Cu3Al(11-20) surface (P3m1), slab thickness = 5.3 Å
functional: DFT-r2SCAN
E_vac − EF: 4.27 eV

Y3As2Bi(10-10) surface (P-3m1), slab thickness = 3.6 Å
functional: DFT-HSE06
remark: doubtful: this k-mesh is coarse for a metal
E_vac − EF: 3.90 eV

Al2Se2S3 (C2/m)
functional: r²SCAN+D3(BJ)
reciprocal of the direction-averaged inverse hole effective mass: 0.423 m₀
GH: 15.91 GPa
Hill-averaged Young's modulus: 39.19 GPa
Poisson's ratio (Voigt–Reuss–Hill average): 0.232

BaRhCu2(11-20) surface (R-3m), slab thickness = 8.5 Å
functional: DFT-r2SCAN
calculated band gap: 0.00 eV

BaIn2O4 (P21/m), silicon substituting for indium (SiIn) (site 1 of 2), 1-in-8 replacement
functional: DFT-HSE06
remark: doubtful: it includes the strain energy of another functional's geometry
substitutional energy: -0.26 eV

Nb3Rh (P4/mmm), tungsten substituting for niobium (WNb) (next to 8 Nb), 1-in-24 replacement
functional: DFT-PBEsol
density of states N(E) averaged over approximately EF ± 0.4 eV: 0.888 states/eV per atom

indium sulfide (Cm), neutral vacancy on the indium sublattice (VIn), 35-site supercell
functional: DFT-HSE06
calculated HOMO-LUMO energy gap ΔEHL: 1.022 eV
total spin moment per cell: 1 Bohr magnetons
max. atomic spin moment ms: 0.413 Bohr magnetons

SrCaPb2Te4 (P2/m), tin substituting for lead (SnPb) (site 1 of 2), 1-in-8 replacement
functional: DD-r²SCANH
calculated largest gap near EF: 2.271 eV
calculated HOMO-LUMO energy gap ΔEHL: 2.271 eV

molybdenum diarsenide(010) surface (C2/m), slab thickness = 6.6 Å
functional: DFT-HSE06
density of states N(E) averaged over approximately EF ± 0.2 eV: 0.460 states/eV per atom

Sc3ZrCo8 (R3m)
functional: DFT-r2SCAN
a-axis length: 4.803 angstrom
cell parameter along the c axis: 23.53 angstrom

In2Ga2AsSb3 (Amm2), neutral vacancy on the arsenic sublattice (VAs), 32-atom simulation cell, with respect to the elemental phases
functional: PET-OMat-S (machine-learned potential)
defect formation enthalpy ΔHf: 2.05 eV

Zn3CuS4 (P-43m)
functional: DFT-HSE06
ΔEf: -0.66 eV per atom